crystal & space group & case & theory & remark & result \\
\hline
the transition state of the gas-phase silylation Ir(C2H4)2Cp + SiH4 → Ir(C2H4)2(SiH3) + CpH & - & singlet path, step 1 of 2 & ωB97X-D3(BJ) & - & H–C distance (bond formed in the reaction) 2.61 Å; Mayer bond index of the H-C bond that the reaction creates 0.00 \\
free-standing wurtzite (P6_3mc) AlN(0001) slab with 3 cation layers & - & 2×2 cell, with 3 × (OH⁻ added on the positive face and H⁺ added on the negative face) per 33 Å² cell & r²SCAN+rVV10 & not checked against measurements & σ_surf along the 6.20 Å cell vector (tension-positive convention) 2.70 N/m; surface stress f_⊥ (perpendicular to the 6.20 Å cell edge, positive for tension) 2.17 N/m; absolute value of the shear surface stress τ_xy with x parallel to the 6.20 Å lattice vector 0.03 N/m \\
monoclinic YAl3N4 & Cm & chromium at the aluminum position, an ordered alloy, on the 2a site with 4 N neighbours at a mean 1.95 Å & DD-RSH-CAM & - & distance between Cr and its nearest neighbor N in the -1 charge state 2.04 Å; displacement of Cr from the lattice site in charge state -1 0.10 Å \\
methyl-terminated amorphous SiO2 with residual OH (2.8 Si-CH3 and 1.4 OH per nm²), a model of SiOCH & - & reaction O-H* + EtI → O-C2H5* + HI (EtI = iodoethane), 1.45 nm² cell & HSE06-D3(BJ)//r²SCAN+rVV10 & r2SCAN+rVV10 missed its lab check on barriers; one patch of a glass that a learned potential made; the slab may have a lower form & energy barrier with respect to the adsorbed state 2.35 eV; saddle-point energy relative to the isolated reactants 1.65 eV \\
Co(acac)2/Al(CH3)3 thermal ALD process for CoAl on Al/Co-terminated CoAl(110) & - & doses: 10 Pa for 2 s then 100 Pa for 10 s, with 5 s purges, acac: acetylacetonate & a mean-field microkinetic model on r²SCAN+rVV10//rev-vdW-DF2 (worse than guessing on published processes) & this model missed its lab check; the model has no sink for the precursor's carbon, so any that stays limits growth; the precursor may be bound too weakly, as this method favours another spin; the slab's lower magnetic state isn't used; no growth of CoAl, with solid C favoured; that may be false, as this functional puts deposition too far uphill & net growth per cycle (GPC) of Al at 100 °C 0.00 atoms/nm²; net growth per cycle (GPC) of Co at 100 °C 0.00 atoms/nm²; net growth per cycle (GPC) of Al at 200 °C 0.00 atoms/nm²; net growth per cycle (GPC) of Co at 200 °C 0.00 atoms/nm²; net growth per cycle (GPC) of Al at 300 °C 0.00 atoms/nm²; net growth per cycle (GPC) of Co at 300 °C 0.00 atoms/nm² \\
gaseous Se(iPr)2 & - & - & PBE0-D3(BJ) & - & Se-C bond length (central atom to ligand) 1.965 Å; q_IAO of the central Se 0.07 e; net atomic charge of the central selenium atom by Bader partitioning 0.10 e \\
S vacancy with added 2 F near the interface of amorphous SiO2 on monolayer MoS2 & - & 1.5 Å into the monolayer MoS2 from interface 1 & HISS & one site in one model; a nearby site is lower; a lower state of another sort isn't counted; includes a wider rearrangement of the stack; not checked against measurements & energy required to remove 2 F as free atoms, with the charge staying at -2 6.92 eV \\
gas-phase EI fragmentation AlHBr2 + e⁻ → [AlHBr]⁺ + Br + 2e⁻ & - & - & CCSD(T)//ωB97X-D3(BJ) & not checked against measurements & thermochemical onset at 0 K 11.61 eV \\
the gas-phase dissociation SnCl2Br2 → SnCl2Br + Br & - & - & B2GP-PLYP-D3(BJ)//ωB97X-D3(BJ) & not checked against measurements & BDE at 0 K 2.97 eV \\
the reactant complex of the gas-phase abstraction Ni(dmap)2 + H → Ni(CH3N(CH3)CH2CH(CH2)O)(dmap) + H2 & - & doublet; dmap: 1-dimethylamino-2-propoxide & ωB97M-V//ωB97X-D3(BJ) & not checked against measurements & enthalpy relative to the separated reactants at 298 K -77.0 kJ/mol \\
amorphous In-Ga-Zn-O (In:Ga:Zn = 10:1:1) & - & 12 O atoms (those within 4 Å of the defect) at an O vacancy (charge +2; the missing O was bonded to 3 In; nearest metals In at 1.7 Å, In at 2.3 Å, In at 2.4 Å, In at 3.1 Å and In at 3.3 Å) & r²SCAN & not checked against measurements; a learned potential made the glass; includes a lasting rearrangement of the glass; without the cell's charged background, about 0.2 eV higher per unit of positive charge & mean O 1s ΔBE (initial state, same atoms, defective minus defect-free) -0.01 eV \\
molecularly adsorbed H(acac) on Mo(321) & - & Hacac: acetylacetone (enol) & rev-vdW-DF2 & this method missed its lab check on binding energies & adsorption free energy in the harmonic approximation at 200 °C and 10 Pa -1.45 eV; adsorption free energy in the harmonic approximation at 300 °C and 10 Pa -1.15 eV; adsorption free energy in the harmonic approximation at 400 °C and 10 Pa -0.86 eV \\
wurtzite CoO(0001) with 5.7 bridging OH per nm² (a model of native cobalt oxide) & - & reaction MoCl5 → MoCl4* + Cl* at a full inhibitor layer of aniline (bound by aniline + OH* → C6H6N* + H2O; 3.6 per nm²), 1.40 nm² cell, gas at 10 Pa & transition-state theory on HSE06-D3(BJ)//r²SCAN+rVV10 & not checked against measurements; from a constrained structure, not a true saddle; its electronic state is in doubt; other bonds change too; the adsorbed precursor is ionized, so this holds only at about one per cell; the product can fall back, so it assumes a further step that takes 1 s; the rate leaves out the wait in a deeper state, so may be far too fast; the top may be a constrained point on the way into the layer; with estimated vibrations & log10(r_net / s⁻¹) per site at 250 °C, competing reactions neglected 4.1; log10(r_net / s⁻¹) per site at 400 °C, competing reactions neglected 4.1; log10(r_net / s⁻¹) per site at 550 °C, competing reactions neglected 4.0 \\
β-Si3N4(0001) bearing 6.0 NH2 groups and 6.0 NH groups per nm² & - & reaction N-H* + SiMe3(NEt2) → N-SiMe3* + HNEt2 (first ligand exchange), 1.50 nm² cell & RPBE//r²SCAN+rVV10 & not checked against measurements & adsorption energy prior to reaction, negative for binding 0.37 eV; energy change on going from the separated reactants to the separated products 0.00 eV \\
organosilicate glass (SiCOH) with CH3/Si = 2/3 (Si27C18O45H54 model) & - & reaction Si-CH3 + HF → Si-F + CH4 of one molecule with one Si-CH3 bond, at one 1.84 Å bond picked for a low product, with the attacked Si bonded to 3 O and 1 C, and the leaving C to 3 H and 1 Si at angles of 107°, 112° and 113° to the bond & transition-state theory on r²SCAN+rVV10 & not checked against measurements; the glass is a bond-switching model; no tunnelling or back reaction & log₁₀ A (pre-exponential factor A in s⁻¹, with zero-point correction, 25 °C) 14.0; log10(k/s⁻¹) at 400 °C, with the molecule already next to the bond 0.7; log10 of the reaction rate per bond in s⁻¹ at 400 °C, in equilibrium with the gas at 1 bar -4.5; log₁₀ A (pre-exponential factor A in s⁻¹, with zero-point correction, 400 °C) 13.1; log10(k/s⁻¹) at 900 °C, with the molecule already next to the bond 5.7; log10 of the reaction rate per bond in s⁻¹ at 900 °C, in equilibrium with the gas at 1 bar -0.1 \\
Ta(N(CH3)2) adsorbed on N-terminated ε-TaN(10-11) & - & - & r²SCAN+rVV10//rev-vdW-DF2 & the same calculation in rev-vdW-DF2 missed its lab check & ΔE_f [Ta(s), CH4(g), NH3(g), H2(g) reference] 1.45 eV \\
AlBr2Cl adsorbed at the Al-terminated γ-TiAl(110) surface & - & - & detailed balance with unit sticking on optB88-vdW//rev-vdW-DF2 & the same calculation in rev-vdW-DF2 missed its lab check on binding energies & log10 of the rate constant for desorption in s⁻¹ at 200 °C -4.2; log10 of the rate constant for desorption in s⁻¹ at 300 °C -0.5; log10 of the rate constant for desorption in s⁻¹ at 400 °C 2.0 \\
MgO & Fm-3m & interstitial H next to interstitial H, charge +1, spin 1/2, about D2h symmetry, nucleus: Mg with 2 H at 1.91 Å and 4 O at 1.95 to 2.07 Å, 2.51 Å from the atom with the most spin, mean of 2 alike & r²SCAN on HSE06 geometries & this charge is never the stable one; the isotropic part lacks core polarization & isotropic part of the ²⁵Mg hyperfine tensor -17.4 MHz; ²⁵Mg axial hyperfine parameter b (A∥ = a + 2b) -1.82 MHz \\
interstitial H at the coincidence interface of NiAl(110) with O-terminated α-quartz SiO2(0001) & - & one solute atom per 1.74 nm², matched at 15:8 surface cells, rotated by 30°, SiO2 strained by 2.9% and 0.8% & RPBE & the same calculation in r2SCAN missed its lab check; an idealized interface, with no sites tried inside the SiO2; the partner has distorted; the conductor would break within itself first; the fracture surfaces are metastable; the bare oxygen-rich face may have a lower form & solute-induced change in the work of separation per solute atom in the Rice-Wang model, solute on the NiAl side after fracture (negative = embrittling) -0.04 eV \\
monoclinic Ga2O3 & C2/m & β-gallia-type structure, axes b < c < a, β = 104°, in compression along [100], other stresses relaxed & GGA-PBEsol & - & compressive load per unit instantaneous area at 7.5% axial shortening 7.56 GPa; compressive load per unit instantaneous area at 8% axial shortening 7.67 GPa; compressive load per unit instantaneous area at 8.5% axial shortening 7.72 GPa; compressive load per unit instantaneous area at 10% axial shortening 7.46 GPa \\
low-density a-InGaZnO4 (ρ = 4.75 g/cm³) & - & Ga atom (bonded to 4 O; 3.72 Å from the defect) at an O vacancy holding one H (charge -1; as H on metal; the missing O was bonded to 1 In, 1 Ga and 1 Zn; nearest metals In at 2.0 Å, Zn at 2.0 Å, Ga at 2.0 Å, Ga at 3.0 Å and Zn at 3.7 Å) & LAK on r²SCAN geometries & such values missed their lab check; a learned potential made the glass; it may ionize in a larger cell; metals trap two of the electrons, and in HSE06 such forms are almost never as stable as charge +1 & quadrupole interaction constant C_Q of the ⁷¹Ga nucleus -13.7 MHz \\
neutral Ca atom interacting with a neutral Ba atom in vacuum & - & lowest electronic state found, head-on collision, by centre-of-mass energy & scalar-relativistic MP2 & not checked against measurements & minimum interatomic separation R_min in a collision at 10 eV 1.925 Å; minimum interatomic separation R_min in a collision at 30 eV 1.550 Å; minimum interatomic separation R_min in a collision at 100 eV 1.178 Å; minimum interatomic separation R_min in a collision at 300 eV 0.881 Å; minimum interatomic separation R_min in a collision at 3000 eV 0.4225 Å \\
additional molybdenum atom in the amorphous Si4O5N2 matrix & - & charge +1, mean over cells' lowest sites & r²SCAN & a learned potential made the glass & electrons lost by Mo according to Bader charge analysis 1.19 e; total spin magnetic moment 3 μB \\
the gas-phase dissociative ionization e⁻ + Ru(acac)2(CO) → Ru(acac)2⁺ + CO + 2 e⁻ & - & acac: acetylacetonato & ωB97M-V//ωB97X-D3(BJ) & not checked against measurements & thermochemical onset at 0 K 8.08 eV \\
amorphous WO3 with 4.1 OH per nm² (a model of tungsten's native oxide) & - & reaction Hf(NO3)4 → Hf(NO3)3* + NO3*, 1.46 nm² cell, gas at 10 Pa & transition-state theory on r²SCAN+rVV10 & this method missed its lab check on sticking probabilities; one patch of a glass that a learned potential made; the saddle covers only part of the step; with estimated vibrations & log₁₀ of the Arrhenius prefactor for the surface reaction starting from the adsorbed state, in s⁻¹, at 250 °C 14.3; log k (base 10, k in s⁻¹) for the surface reaction from the adsorbed state at 250 °C 7.2 \\
2H-WSe2 & - & cobalt at the tungsten position & HSE & this charge state isn't settled & distance between Co and its nearest neighbor Se in the 0 charge state 2.52 Å; displacement of Co from the lattice site in charge state 0 0.10 Å; distance between Co and its nearest neighbor Se in the -1 charge state 2.38 Å; displacement of Co from the lattice site in charge state -1 0.08 Å; distance between Co and its nearest neighbor Se in the -2 charge state 2.51 Å; displacement of Co from the lattice site in charge state -2 0.03 Å \\
rutile TiO2 with 2 Al for Ti and 1 O vacancy in 16 formula units & - & lowest arrangement found, (110) film strained 50% of the way to the lattice of IrO2, space group Cm, the ideal rutile cell's axes a ≤ b, single domain at 0 K and fixed strain & DFT-LDA & the same calculation in r2SCAN+rVV10 missed its lab check; the rutile cell can't hold a distortion that may lower it; for one orientation of the dopants; the cell is polar, so this may be a frozen ferroelectric's response; r2SCAN+rVV10 missed a lab check of how strain shifts anatase's soft mode; undoped rutile TiO2 comes out much too soft & polarisation response to a 1 MV/cm field normal to the film, in the more polarisable sense 5.86 μC/cm2; energy density ∫E dP on charging to 1 MV/cm in the softer of the two out-of-plane directions 2.94 J/cm³ \\
neutral Na atom interacting with a neutral Au atom in vacuum & - & lowest electronic state found, head-on collision, by centre-of-mass energy & scalar-relativistic CCSD(T) & not checked against measurements; less sure, as one determinant describes the pair poorly & minimum interatomic separation R_min in a collision at 30 eV 1.290 Å \\
bare Ag(111) & - & ordered monolayer of the thiol C2H6S (R-SH → RS* + ½ H2, R = ethyl), 3.97 molecules per nm², 2 per cell & r²SCAN+rVV10 on rev-vdW-DF2 geometries & this kind of calculation missed its lab check; without the metal adatoms that real thiolates bind; such changes were mostly too negative & work function change upon coating -0.53 eV \\
CHCHCHCHCCH on Al-terminated θ-CuAl2(001) & - & - & rev-vdW-DF2 & - & shortest adsorbate-to-substrate C–Al bond distance 1.94 Å; longest C-C bond length in the adsorbate 1.53 Å \\
gaseous WO(SiCl3)Cl3 & - & - & ωB97X-D3(BJ) & - & dipole moment 0.99 D \\
H2Se adsorbed on silicon (100)-(2×1) with one OH and one H on every dimer, the OH groups lined up on the same side of the row & - & coverage 0.85 per nm², intact & rev-vdW-DF2//r²SCAN+rVV10 & not checked against measurements & adsorption energy (negative if bound) -0.39 eV \\